First-principles data

crystal & symmetry & case & method & remark & result \\
\hline
rhombohedral Lu6MoO12 & R-3 & -3% uniaxial strain along [0001], other dimensions held & r2SCAN meta-GGA & - & hole effective mass (harmonic mean over directions) 2.104 m0; energy difference ΔE with respect to the unstrained lattice 12.46 meV atom⁻¹; axial stress under uniaxial loading (tensile positive) -9.753 GPa \\
orthorhombic intermetallic V$_2$Ni$_3$ & #63 & - & DFT (PBEsol) & without LO-TO splitting & ω$_{max}$(Γ) 295 1/cm \\
Cu2 Ho1 Ir3 & P6/mmm, #191 & on the lattice of HoCo3Cu2 & DFT (PBEsol) & - & net spin moment 0.62 μB/atom \\
trigonal lithium manganese iridium oxide LiMnIrO$_6$ & #162 & - & DFT (PBEsol) & doubtful: the average over energy may be far from the value at the Fermi level itself, and can even change the other way & N(E) within ~0.4 eV of E$_F$ 0.622 states/eV per atom \\
triclinic hafnium tantalum aluminum carbide HfTa$_2$AlC$_4$ & #1 & P1-type order, 58% pairs of dissimilar atoms & rMS-RPBEl & - & N(E) within ~0.4 eV of E$_F$ 0.179 states/eV per atom \\
K2SrCdSb2 & P-4m2 & - & PET-OMAD-S (machine-learned potential) & - & formation energy per atom -0.59 eV per atom \\
orthorhombic intermetallic Ta$_2$CuCo$_3$Ni$_2$ & #65 & - & HSE12s & - & average volume per atom 11.8 Å³/atom \\
trigonal indium telluride InTe$_2$ & #164 & - & r²SCAN+D3(BJ) & - & average volume per atom 29.8 Å³/atom \\